Calculated properties

With HSE06, we obtain for In3ScSe6 [No. 146] (fixed ScIn3S6 cell) a calculated electronic band gap of 1.84 eV.